Computed values

With transition-state theory on optB88-vdW//r2SCAN+rVV10, we obtain for the reaction [C4H9S]* + TaCl5 → Cl* + [C4H9S]TaCl4 at a full inhibitor layer of butanethiol (bound by BuSH → C4H9S* + ½ H2; 6.1 per nm²) on W(110) (clean surface) (at a gas pressure of 10 Pa, in a 1.48 nm² simulation cell) (remark: not checked against measurements; from a constrained structure, not a true saddle; the final products' energy is unknown; with estimated vibrations) a log10 of net reaction events per site per second at 250 °C, disregarding competing reactions of -32.4, a log10 of net reaction events per site per second at 400 °C, disregarding competing reactions of -25.4 and a log10 of net reaction events per site per second at 550 °C, disregarding competing reactions of -20.9.
With r2SCAN+rVV10, we obtain for the reaction Ru(cymene)(chd) → Ru(chd)* + cymene* (Ru(cymene)(chd) = (1,3-cyclohexadiene)(p-cymene)ruthenium) at a full inhibitor layer of aniline (bound by aniline → C6H6N* + ½ H2; 4.5 per nm²), less one molecule per cell, on bare TiN(100) (1.78 nm² cell) (remark: not checked against measurements; from a constrained structure, not a true saddle; its electronic state is in doubt; the inhibitors move aside, over an unknown barrier) an activation barrier from the adsorbed state of 5.41 eV.